LiGa3O5 (space group C2/m) / HSE06 hybrid DFT / theoretical E$_g$ 4.51 eV